Simulation summary

GaS (gallium sulfide) (P-6m2, #187), self-trapped hole (STH); r²SCAN+rVV10 (remark: no self-trapped carrier was found); self-trapping energy EST: 0.00 eV
Pd2OCl2 (I41/amd), (101) surface, ending in Cl over O, from the bulk band edges; r2SCAN meta-GGA; electron affinity: 5.2 eV
tetragonal PbTiO3, Nb_Ti; DD-RSH-CAM (remark: further charges may be stable); (0/+) defect level above the top of the valence band: 2.75 eV; donor ionization energy (0/+): 1.10 eV
LuIr3B2 (P6/mmm), (11-21) surface, ending in half a plane of Ir over LuIr2B2; r2SCAN meta-GGA; average surface stress (fxx + fyy)/2 (positive in tension): 4.7 N/m
Ba2WO5 (barium tungsten oxide) (Pnma, #62), V_Ba, Wyckoff position 4c at (0.02, 0.25, 0.21); r²SCAN with HSE06 band edges (remark: further charges may be stable); (0/2+) defect level above the top of the valence band: 0.92 eV; (0/2+) defect level below the bottom of the conduction band: 3.33 eV; (2-/0) defect level above the top of the valence band: 1.06 eV; (2-/0) defect level below the bottom of the conduction band: 3.19 eV
BaMgNiF6 (barium magnesium nickel fluoride) (P-31c, #163), (10-12) facet, outermost layer 4 F, subsurface MgNi, from the bulk band edges; HSE06 hybrid DFT; electron affinity: 1.5 eV
UIrS4 (uranium iridium sulfide) (P2/m, #10); r²SCAN+rVV10; d_interlayer (bulk): 5.91 Å; distance of closest approach between atoms of different layers: 3.60 Å
Cu2MgSiSe2S2 (Fmm2, #42), (113) facet, outermost layer Cu, subsurface S and, on the other side, outermost layer Se, subsurface Si; r2SCAN meta-GGA; mean E_surf: 0.52 J/m^2; bulk CBM minus lowest unoccupied surface-state energy: 0.37 eV; half the trace of the mean surface stress tensor (tensile positive): 0.3 N/m
ZnO (P63mc), F migration by the vacancy mechanism, wurtzite, on O's site, paired with a vacancy of O, charge +3; HSE06 hybrid DFT (remark: The guest and the vacancy have formal charges of one sign, so they may repel, and be kept together only by the definition; The lowest form's or the saddle's largest moves, in the smaller cell and then in HSE06, add up to over 0.8 Å, so HSE06's value is less sure); energy barrier for migration within the (0 0 1) plane: 1.38 eV; energy of the highest-lying transition state in which the impurity atom moves: 0.97 eV
MgTa2O6 (P42/mnm), (101) surface, ending in O over half a plane of Mg and O, from the bulk band edges; HSE06 hybrid DFT; electron affinity: 3.2 eV
LaCuZnP2 (lanthanum copper zinc phosphide) (P3m1, #156), (10-13) facet, outermost layer ZnP, subsurface La and, on the other side, outermost layer P, subsurface Cu; r2SCAN meta-GGA; mean E_surf: 0.76 J/m^2; half the trace of the mean surface stress tensor (tensile positive): 0.0 N/m
Ag₂InAlO₄ (P3̄m1, no. 164), holmium replacing silver, in equilibrium with the phases into which the crystal would decompose; r²SCAN with HSE06 band edges (remark: further charges may be stable); formation energy with the Fermi level at midgap: 4.55 eV
Ba2SiSe4 (P21/m), Se on Si's site, in the growth that favours it most; r²SCAN+rVV10 with HSE06 band edges (remark: further charges may be stable); formation energy with the Fermi level at midgap: 1.22 eV
Li3P7 (lithium phosphide) (P212121, #19), V_P, 4a site at (0.03, 0.94, 0.57); r²SCAN with HSE06 band edges (remark: further charges may be stable); E_ZPL (hole capture, initial charge 0): 1.28 eV; Franck–Condon shift for hole capture at charge 0: 0.33 eV; average phonon energy for hole capture in charge state 0: 43 meV; lower bound on the HR factor for hole capture at charge 0: 7.8; classical hole capture barrier (q = 0): 0.67 eV; emission peak energy for radiative hole capture in charge state 0: 0.94 eV
Cu2Ge0.267Sn0.733Te3 (Imm2), random alloy; r²SCAN+rVV10; mean separation between nearest-neighbor germanium and tellurium atoms: 2.67 Å; mean separation between nearest-neighbor tin and tellurium atoms: 2.81 Å
GaAl2Sb3 (gallium aluminum antimonide) (Cc, #9), V_Sb, 4a site at (0.12, 0.08, 0.37); HSE06 hybrid DFT (remark: further charges may be stable); (+/3+) defect level above the top of the valence band: 0.01 eV; (+/3+) defect level below the bottom of the conduction band: 1.57 eV; (-/+) defect level above the top of the valence band: 0.57 eV; (-/+) defect level below the bottom of the conduction band: 1.01 eV; (3-/-) defect level above the top of the valence band: 0.98 eV; (3-/-) defect level below the bottom of the conduction band: 0.60 eV
Ba2SiS4 (Pnma, #62); r²SCAN+rVV10; minimum Si–S interatomic distance: 2.10 Å; minimum Ba–S interatomic distance: 3.09 Å
Ca3MgO4 (Cmmm), interstitial Mg, in the growth that favours it most; r²SCAN with HSE06 band edges (remark: further charges may be stable); formation energy with the Fermi level at midgap: 1.38 eV
monoclinic AlNbO4 (C2/m, #12), oxygen vacancy diffusion, ion charge: -2, path: the easiest; HSE06 on a learned potential's paths; Em: 0.86 eV
Cu2ZnSiSe2S2 (Fmm2, #42), (111) facet, outermost layer a half layer of Zn, subsurface Se, from the bulk band edges; HSE06 hybrid DFT; ionization potential: 5.2 eV
SrAl2S4 (strontium aluminum sulfide) (Fddd, #70), H_i, defect formation energy minimized over growth conditions; r²SCAN with HSE06 band edges; charge-state +1 formation energy (EF at the VB maximum): -0.29 eV; charge-state 0 formation energy (EF at the VB maximum): 2.85 eV; charge-state -1 formation energy (EF at the VB maximum): 4.53 eV
Sc2(CN2)3 (R-3c, #167), (10-11) facet, outermost layer CN2, subsurface N, from the bulk band edges; r2SCAN meta-GGA; electron affinity: 3.7 eV
Ca6Sb2AsP (P21/c), Sb on P's site; r²SCAN+rVV10 with HSE06 band edges; unpaired-spin count for q = +1: 1; unpaired-spin count for q = 0: 0.00
Hf0.733Zr0.267S3 (P21/m), random alloy; r²SCAN+rVV10; alloy mixing energy E_mix: 0.1 meV atom⁻¹; ΔH_mix/[x(1 − x)]: 0.003 eV per shared site; ρ_calc: 5.07 g/cm³; unit-cell volume increase over the Vegard value: 0.1 %
Cu2AlBS4 (I-4), Ni on Cu's site, site 2c at 0 0.5 0.25; r²SCAN with HSE06 band edges; (0/+) defect level above the top of the valence band: 0.69 eV; donor ionization energy (0/+): 2.31 eV; acceptor ionization energy (-/0): 2.18 eV; (-/0) defect level below the bottom of the conduction band: 0.82 eV
orthorhombic LaCrO3, (001) facet, outermost layer 2 O, subsurface O; r²SCAN+U; calculated surface electronic gap: 2.12 eV
monoclinic Sr2SmSbO6 (P21/c), Mg incorporated on the Sm sublattice; r²SCAN with HSE06 band edges; number of unpaired non-4f electrons (q = +1): 0.00; number of unpaired non-4f electrons (q = 0): 1; number of unpaired non-4f electrons (q = -1): 0.00
YBS3O12 (C2/c, #15), F_O, Wyckoff position 8f (0.02, 0.11, 0.12), at the chemical potential limit most favorable to the defect; r²SCAN with HSE06 band edges; charge-state +1 formation energy (EF at the VB maximum): -1.74 eV; charge-state 0 formation energy (EF at the VB maximum): 1.48 eV; charge-state -1 formation energy (EF at the VB maximum): 4.85 eV
ZrRhGa (P-62m), (11-20) surface, ending in half a plane of Ga over 2 Ga and, on the other side, ending in half a plane of Ga over 2 Zr; r2SCAN meta-GGA; mean E_surf: 1.92 J/m^2; half the trace of the mean surface stress tensor (tensile positive): 1.2 N/m
KNaTe (Pnma), self-trapped hole; r²SCAN+rVV10; self-trapping energy EST: 0.07 eV; trap level above the valence band edge: 0.47 eV; distortion energy E_dist: 0.40 eV
KTbS2 (R-3m), S vacancy; r²SCAN+rVV10 with HSE06 band edges (remark: further charges may be stable); unpaired-spin count for q = +2: 0.00; unpaired-spin count for q = +1: 1; unpaired-spin count for q = 0: 0.00
La3Si2 (lanthanum silicide) (P4/mbm, #127), (100) facet, outermost layer La, subsurface Si; r2SCAN meta-GGA; out-of-plane displacement of outer lanthanum atoms (positive away from the slab centre): -0.09 Å